1. La4PdAg3 [Pmm2], neutral La interstitial, 32-atom cell, from the pure elements: PBEsol E_f 1.40 eV